a free-standing (100) film of 6 cation layers cut from polar orthorhombic (Pca21) ZrO2, polar axis c, at +1.5% biaxial strain, bare | PBEsol on r2SCAN+rVV10 geometries (remark: not checked against measurements) | ΔE_bulk of the parent crystal at the same strain vs. the strain-free m-phase (P21/c) 77.9 meV per cation
antipolar Pbca HfO₂ (100) slab in vacuum (6 cation layers), indexed using lattice parameters 10.0, 5.2 and 5.0 Å, applied biaxial strain of +3%, nothing adsorbed | PBEsol on r2SCAN+rVV10 geometries (remark: not checked against measurements) | ΔE_bulk of the parent crystal at the same strain vs. the strain-free m-phase (P21/c) 118.1 meV per cation
a free-standing (001) film of 6 cation layers cut from polar orthorhombic (Pca21) Hf0.5Zr0.5O2, polar axis c, Hf and Zr in alternate planes, at +1.5% biaxial strain, bare, faces named by its polarization as cut | PBEsol on r2SCAN+rVV10 geometries (remark: not checked against measurements) | ΔE_bulk of the parent crystal at the same strain vs. the strain-free m-phase (P21/c) 79.5 meV per cation